First-principles data

According to optB88-vdW, trigonal NbMoSe3Te (P3m1) (biaxially strained by +1% in the (0001) plane) has an electronic DOS in a window of about ±0.2 eV centered on the Fermi energy of 0.559 states/eV per atom, a strain energy Es of 2.284 meV/atom and a half-trace of the in-plane stress tensor (compression negative) of 1.648 GPa. At the PBE level, monoclinic GeHf2N4 (P21/m) (remark: doubtful) shows a ΔHf of -0.91 eV/atom. According to r²SCAN, cubic Pt3ZnO4 (Pm-3n) (same cell size and shape as Pd3ZnO4) has an electronic DOS in a window of about ±0.4 eV centered on the Fermi energy of 0.200 states/eV per atom. According to MACE-MPA-0 (machine-learned potential), tetragonal SrBaRu2O6 (P4/mmm) (biaxially strained by -1.5% in the (001) plane) has a strain energy Es of 4.086 meV/atom and a half-trace of the in-plane stress tensor (compression negative) of -3.433 GPa. According to r²SCAN, a sheet of SiSe2 has a CBM depth below vacuum of 5.16 eV. At the r²SCAN level, fluorite-type cobalt disilicide (uniaxially strained by +2.4% along [111]) shows an electronic DOS in a window of about ±0.2 eV centered on the Fermi energy of 0.328 states/eV per atom, an avg. Fermi velocity vF of 7.720 10⁵ m/s, a strain energy Es of 5.329 meV/atom and a uniaxial stress (tension positive) of 5.713 GPa. At the PBE level, AgSi3 (P-6m2) shows a ΔHf of 0.47 eV/atom. At the r²SCAN level, Ba5P4 (Pnma) (+1.6% uniaxial strain along [001]) (remark: doubtful) shows an electron effective mass m* of 1.73 m₀.